Task: estimate the LAK on r2SCAN geometries result for Si3Ge (P-4m2) with Sb on 2.08% of the Ge sites (2.5×10²⁰ cm⁻³) (ordered alloy, periodic array of neutral dopants, at the undoped r2SCAN lattice, no spin-orbit coupling) (remark: not checked against measurements).
Answer: Fermi level position above the conduction band edge of the undoped host in the rigid-band approximation (RBA) at the same electron count 0.226 eV and electronic density of states at E_F from the undoped band structure, rigidly filled with the same number of conduction electrons 2.7e+21 per eV per cm³

Task: estimate the r2SCAN on r2SCAN+rVV10 geometries result for a Hf atom (bonded to 4 I, and to 2 N of the surface) of intact adsorbed HfI4 on a-Si₃N₄ with 4.3 NH₂/nm² and 4.3 NH/nm² (at a coverage of 0.86/nm²) (remark: one small patch, and a learned potential made the glass; the surface is metastable, as it has a lower form; at best metastable, as a reacted form is lower).
Answer: Bader atomic charge q(Hf) in the electronic ground state 2.15 e

Q: What does optB88-vdW//rev-vdW-DF2 give for the elementary step MoO₂Br₂* + H* ⟶ MoO₂Br* + HBr* on H-precovered Mo(110) at 10.7 H per nm² (surface cell area 1.12 nm²) (remark: the same calculation in rev-vdW-DF2 missed its lab check on clean surfaces' barriers; it may split as it lands; only an estimate, as no saddle converged)?
A: The reaction barrier referenced to the separately adsorbed reactants is 2.72 eV.

Q: What does HSE06 hybrid DFT give for Be on Si's site in diamond cubic Si (space group Fd-3m) (in its lowest form at each charge) (remark: the spin is unsure; a charge isn't stable at this strain)?
A: The defect level (0/-1) above E_v with +2% biaxial strain in the (001) plane, in the energetically preferred orientation is -0.062 eV and the Fermi level above E_V at which the stable charge state changes between 0 and -1, for the lowest-energy defect orientation at -1% strain under uniaxial stress along [110] is -0.005 eV.

Q: What does rev-vdW-DF2 give for Ta on Mo's site beside a vacancy of Te in free-standing monolayer 2H-MoTe2 (remark: a lower bound, as the guest's own compounds aren't counted; not checked against measurements)?
A: The defect formation energy in the neutral charge state, Mo-rich limit, bulk bcc Ta as the Ta reservoir is 1.93 eV and the defect formation energy in the neutral charge state, Te-rich limit, bulk bcc Ta as the Ta reservoir is 1.66 eV.

Task: estimate the rev-vdW-DF2 result for NO adlayer on the Rh(111) surface (surface cell area 1.01 nm²).
Answer: mean adsorption energy per adsorbate at 12.9 per nm² (negative values mean binding) -2.25 eV and mean adsorption energy per adsorbate at 15.9 per nm² (negative values mean binding) -1.89 eV

Q: What does PBE0-D3(BJ)//ωB97X-D3(BJ) give for the gas-phase ion-pair formation e⁻ + GeMe3(OSiMe3) → GeMe3⁺ + OSiMe3⁻ + e⁻ (remark: not checked against measurements)?
A: The thermochemical onset at 0 K is 8.13 eV.

Task: estimate the harmonic transition-state theory on optB88-vdW//rev-vdW-DF2 result for the reaction MoO(NH)(OH)Cl* → MoO(OH)Cl* + NH* on Mo/N-terminated β-Mo2N(001) (remark: the same calculation in rev-vdW-DF2 missed its lab check on barriers).
Answer: log10 of the forward rate coefficient in s⁻¹ at 200 °C -1.8, log10 of the forward rate coefficient in s⁻¹ at 300 °C 0.8, log10 of the forward rate coefficient in s⁻¹ at 400 °C 2.6 and log10 of the backward rate constant in site⁻¹ s⁻¹ at 300 °C and unit coverages 2.5

Task: estimate the harmonic transition-state theory on RPBE//rev-vdW-DF2 result for the dissociation of adsorbed O₂ into 2 adsorbed O atoms on Ru(0001) at an EtCp coverage of 1.9 nm⁻² (surface cell area 1.59 nm²) (remark: no saddle, as the path falls straight to the products).
Answer: log10 of the backward rate constant in site⁻¹ s⁻¹ at 300 °C and unit coverages -12.4

Task: estimate the CCSD(T)//ωB97X-D3(BJ) result for the gas-phase dissociative ionization e⁻ + AlMe2(SMe) → AlMe2 + SMe⁺ + 2 e⁻ (remark: not checked against measurements).
Answer: thermochemical onset at 0 K 13.19 eV

Q: What does r2SCAN+rVV10 give for silicon-doped tetragonal-phase Hf₀.₅Zr₀.₅O₂ (P42/nmc), doping level 6.25% of cation sites (epitaxially strained to the (111) plane of the polar phase at -2% biaxial strain, in its own lowest-energy orientation, single Hf₁₅Zr₁₅Si₂O₆₄ SQS) (remark: the tetragonal cell is distorted, and is tetragonal only on average)?
A: The O effective coordination number is 3.0 and the mean bond length at O sites is 2.072 angstrom.

Q: What does GGA-PBEsol give for Ca and Si co-doped wurtzite AlN (8.33% and 8.33% of cation sites, respectively) (film orientation (0001), 0% biaxial strain, Al₄₀Ca₄Si₄N₄₈ simulation cell, one quasi-random structure) (remark: not checked against measurements)?
A: The unit-cell edge length a is 3.149 angstrom and the c is 5.040 angstrom.

Task: estimate the HSE06 on r2SCAN geometries result for an In atom (bonded to 5 O; 3.51 Å from the defect) at interstitial H (charge -1; as H on metal; nearest metals Zn at 1.6 Å, Zn at 1.7 Å, Ga at 2.7 Å, In at 2.9 Å and In at 3.3 Å) in InGaZnO₄ (amorphous, quench rate = 3 K/ps) (remark: such values missed their lab check, which had only other elements; a learned potential made the glass; usually not the lowest form at this charge).
Answer: ¹¹⁵In NMR quadrupolar coupling parameter C_Q -70 MHz

Q: What does ωB97M-V/SMD//B3LYP-D4 give for the attack of two HF molecules in water that cleaves the Ti–O bond of Ti(OH)₃-OTi(OH)₃ (a molecular model of TiO₂) (extra explicit H2O: 3, etchant: 1 mol/L, preassociated, pathway: metal binds incoming ligand first) (remark: this method missed its lab check; includes the metal's uptake of water; the metal may hold too few waters; forms with a further bridge, which can be much lower, were left out)?
A: The electronic energy of the third intermediate relative to the separated reactants (with the bond whole and a new group other than water on the metal) is -155.0 kJ/mol, the E_el(TS4, H transfer) − E_el(separated reactants) is -113.0 kJ/mol, the electronic energy of the fourth intermediate relative to the separated reactants (with the bond whole and a new group other than water on the metal) is -134.3 kJ/mol, the electronic energy ΔE of transition state 5 (Ti–O scission) with respect to the free reactants is -128.1 kJ/mol and the product complex (PC) electronic energy relative to infinitely separated reactants is -133.3 kJ/mol.

Q: What does PBEsol (partly with r2SCAN force constants) + T-matrix and Boltzmann transport give for a Sb-for-Ga substitution (Sb_Ga) in α-Ga₂O₃ (space group #167) (charge state +2, free-carrier scattering neglected, defect concentration 1 × 10²⁰ cm⁻³, directionally averaged) (remark: the same calculation in r2SCAN missed its lab check on dopants that give free carriers; the defect's scattering is probably a little low)?
A: The phonon thermal conductivity at 200 K is 23.5 W/(m K), the phonon thermal conductivity at 400 K is 10.4 W/(m K) and the phonon thermal conductivity at 600 K is 6.86 W/(m K).

Q: What does RPBE ΔSCF on r2SCAN+rVV10 geometries give for a surface W atom (bonded to H and 10 W, and to C of the adsorbate; level with the adsorbate-free surface's top heavy atom) beside reacted Ta(NMe2)5 (split into C8H24N4Ta (on W) and C2H6N (on W)) on pristine tungsten (110) substrate (at a coverage of 0.88/nm²) (remark: its lab check passed, but had no case like this; other products may be lower)?
A: The Fermi-referenced W 4f7/2 XPS binding energy calibrated to a single measured peak is 31.19 eV and the ΔBE(W 4f7/2) vs. the substrate peak is -0.21 eV.

Task: estimate the CCSD(T)//ωB97X-D3(BJ) result for the gas-phase dissociation GeH3(vinyl) → GeH2(vinyl) + H (remark: not checked against measurements).
Answer: D_0 3.54 eV

Task: estimate the HSE06 hybrid DFT result for defect complex of N_O and F near the interface of amorphous Al₂O₃ on amorphous InGaZnO₄ (distance from interface 1 into the amorphous InGaZnO₄: 6.5 Å) (remark: one site in one model; this method missed its lab check).
Answer: one third of the trace of the 14N hyperfine tensor A, atom with the most spin, charge state -1 28.6 MHz

Q: What does ωB97X-D3(BJ) give for gaseous GeH2(NH2)2 (name: diaminogermane)?
A: The Ge(center)–H(ligand) distance is 1.543 angstrom, the Ge(center)–N(ligand) distance is 1.832 angstrom, the ∠H–Ge–H is 110 deg, the smallest H–Ge–N valence angle is 105 deg, the largest H–Ge–N bond angle is 116 deg and the ∠N–Ge–N is 104 deg.

Task: estimate the RPBE//rev-vdW-DF2 result for the AlFI* → AlF* + I* step on the Al-terminated γ-TiAl(110) slab.
Answer: intrinsic activation energy of the surface step, from the adsorbed reactant 0.28 eV

Q: What does rev-vdW-DF2 give for the reaction CH2OH* → CHOH* + H* on Co/Si-terminated CoSi2(110) (remark: not checked against measurements)?
A: The reaction energy E_rxn, non-interacting separate adsorbates is 0.29 eV.

Q: What does rev-vdW-DF2 give for the reaction Ir(MeCp)(chd)* → Ir(cyclo[CH2CHCHCHCHCH])(MeCp)* + H* on Ir(111) precovered with 3.7 NH per nm² (1.61 nm² cell, chd: 1,3-cyclohexadiene) (remark: the barrier may be too high, as the path starts above the reactants' lowest state; the layer rearranges into a higher form than its reference, and a lower one may exist; the search may have missed a lower arrangement of the layer)?
A: The transition-state C–H bond length for the bond being broken is 1.38 angstrom, the ν_imag of the transition state (magnitude, slab frozen) is 496 1/cm, the net charge on the adsorbate at the saddle point (Bader partitioning) is 0.08 e and the zero-point energy contribution to the forward activation barrier is -0.23 eV.

Task: estimate the r2SCAN-D4//PBE0-D3(BJ) result for the gas-phase reaction HfCp(OH)3 → HfCp(OH)2 + OH (remark: not checked against measurements).
Answer: enthalpy of bond dissociation at 298 K 502.9 kJ/mol

Q: What does r2SCAN meta-GGA give for a Ti-for-Hf substitution next to a H interstitial defect (Ti_Hf–Hᵢ) in monoclinic HfO₂ (space group #14) (charge +1, atom: Ti with 7 O at 1.86 to 2.33 Å and 1 H at 2.30 Å, part of the defect)?
A: The ground-state q_Bader(Ti) is 2.30 e.

Q: What does ωB97M(2)//PBE0-D3(BJ) give for the gas-phase reaction Sn(tBu)(NMe2)3 + H2O → Sn(NMe2)3(OH) + isobutane (remark: not checked against measurements; the barrier from the reactants' complex may be much higher)?
A: The Δ‡H (one step, 298 K, from separated reactants) is 154.5 kJ/mol.

Q: What does scalar-relativistic r2SCAN give for an isolated neutral Cl–Sr atom pair (lowest electronic state found, positive when Sr carries the partial positive charge)?
A: The dipole moment at a separation of 0.2 Å is 0.91 D, the dipole moment at a separation of 0.25 Å is 0.38 D, the dipole moment at a separation of 0.3 Å is -0.31 D, the dipole moment at a separation of 0.35 Å is -1.16 D, the dipole moment at a separation of 0.4 Å is -1.76 D and the dipole moment at a separation of 0.45 Å is -0.20 D.

Q: What does RPBE give for diffusion of the Ni vacancy along the coincidence interface of NiAl(110) with Ta-terminated WC-type TaN(0001) (domain-matched at 13:20 surface unit cells, 16.1° twist, TaN carrying strains of 1.5% and -0.6%) (remark: the same calculation in r2SCAN missed its lab check; an idealized interface; may depend on the cell's width)?
A: The defect segregation energy with respect to bulk NiAl (negative = bound) is -0.39 eV.

Task: estimate the r2SCAN+rVV10 result for one NH3 molecule in a-SiOC (9 at.% C, H-free, Si₄₂C₁₀O₆₄ supercell) (transition state at a single cell's bottleneck: centre to nearest atom of the empty glass 2.39 Å, ring composition 9 Si and 9 O, shortest guest–glass separation H···O 2.17 Å) (remark: the glass is a bond-switching model; for the intact gas, which may also react with the glass).
Answer: harmonic vibrational frequency of the guest's 7th highest mode with the glass atoms frozen 570 1/cm, harmonic vibrational frequency of the guest's 8th highest mode with the glass atoms frozen 470 1/cm, harmonic vibrational frequency of the guest's 9th highest mode with the glass atoms frozen 320 1/cm, harmonic vibrational frequency of the guest's 10th highest mode with the glass atoms frozen 190 1/cm and harmonic vibrational frequency of the guest's 11th highest mode with the glass atoms frozen 160 1/cm

Task: estimate the HSE06 hybrid DFT result for wz-AlN with a cation-site Cr concentration of 41.7% (zero stress, one Al₂₈Cr₂₀N₄₈ special quasirandom structure (SQS), single-domain) (remark: not checked against measurements; an electronic state is unsure).
Answer: piezoelectric tensor element e33 3.83 C/m2, piezoelectric tensor element e31 -0.75 C/m2, piezoelectric tensor element e15 0.00 C/m2 and e31,f -5.78 C/m2

Task: estimate the r2SCAN+rVV10 result for the reaction ZrBr3* + F* + HBr(g) → ZrBr4* + HF(g) at a top Zr atom (originally bonded to already come out onto the surface, 6.4 Å from its site, and has 6 F) on fluorinated monoclinic ZrO2(-111), with 18.0 F per nm² (in a rebuilt form of the surface, 1.33 nm² cell) (remark: not checked against measurements; a state may be metastable; includes a rearrangement of the surface; the surface has many rebuilt forms, and lower ones may exist; the surface is metastable, as it has a lower form).
Answer: reaction energy of the ligand's uptake 0.46 eV

Q: What does PBE0-D3(BJ)//ωB97X-D3(BJ) give for the gas-phase ligand-exchange reaction AlH(CH₃)₂ + AlI₃ → AlH(CH₃)I + Al(CH₃)I₂ (remark: not checked against measurements)?
A: The ΔH_rxn at 298 K is -25.3 kJ/mol.

Q: What does r2SCAN meta-GGA give for the V_Sc–C complex in Al-Sc compound Al₃Sc (space group #221) (C with 4 Al and 1 Sc neighbors, including vacancy formation, C and Sc chemical potentials from diamond and pure Sc) (remark: not checked against measurements; a site further from the vacancy may bind it more)?
A: The solution energy without ZPE correction is 3.57 eV.